Ge₃As₂P (C2/m) / r2SCAN+rVV10 / distance between the nearest germanium and phosphorus atoms 2.34 Å / distance between the nearest germanium and arsenic atoms 2.44 Å
Cs₈Sb₂Te (Immm) / r2SCAN+rVV10 / distance between the nearest cesium and tellurium atoms 3.78 Å / distance between the nearest cesium and antimony atoms 3.85 Å / nearest-neighbour Cs–Cs distance 3.87 Å